Simulation summary

[WO2(C2H2O3)(OH)2]²⁻(aq), distorted octahedral, singlet, ligand bound by 1 alcohol O and 1 carboxyl O; ligand, in any protonation state: glycolate; ωB97M-V/SMD//B3LYP-D4 with no outer waters; HOMO energy: -9.445 eV; E(LUMO) (may correspond to a diffuse state): 1.030 eV; implicit solvation energy: -844.8 kJ/mol; μ about the COM: 7.37 D
[RuI(H2O)5]+ in water, octahedral, singlet; ωB97M-V/SMD//B3LYP-D4 with no outer waters; HOMO energy: -8.013 eV; E(LUMO) (may correspond to a diffuse state): 0.391 eV; implicit solvation energy: -350.0 kJ/mol; μ about the COM: 14.49 D
aqueous [Au(NH2OH)2]⁺, linear, singlet, ligand bound by 2 amine N, protonated at O on N ×2; ligand, in any protonation state: hydroxylamine; ωB97M-V/SMD//B3LYP-D4 with no outer waters; HOMO energy: -9.983 eV; E(LUMO) (may correspond to a diffuse state): 0.899 eV; implicit solvation energy: -285.3 kJ/mol; μ about the COM: 3.65 D
aqueous [Au(NO3)(OH)]⁻, linear, singlet, ligand bound by 1 O; ligand, in any protonation state: nitrate; ωB97M-V/SMD//B3LYP-D4 with no outer waters; HOMO energy: -9.346 eV; E(LUMO) (may correspond to a diffuse state): 0.783 eV; implicit solvation energy: -215.7 kJ/mol; μ about the COM: 4.68 D
[Zn(C2H3O2)3(H2O)3]⁻(aq), octahedral, singlet, ligand bound by 3 carboxyl O; ligand, in any protonation state: acetate; ωB97M-V/SMD//B3LYP-D4 with no outer waters; HOMO energy: -9.989 eV; E(LUMO) (may correspond to a diffuse state): 0.790 eV; implicit solvation energy: -248.6 kJ/mol; μ about the COM: 1.87 D
[Ba(C2HO4)(H2O)7]+ in water, tricapped trigonal prismatic, singlet, ligand bound by 2 carboxyl O, protonated at carboxyl O; ligand, in any protonation state: oxalate; ωB97M-V/SMD//B3LYP-D4 with no outer waters; HOMO energy: -10.172 eV; E(LUMO) (may correspond to a diffuse state): 0.288 eV; implicit solvation energy: -381.2 kJ/mol; μ about the COM: 19.36 D